DFT (LDA) run on GeSe2 (space group P63mc), -1.5% biaxial strain in the (0001) plane (remark: doubtful: it relaxed to a cell whose proportions differ from the given one's by over 8%) finished: volume = 20.9 Å³ per atom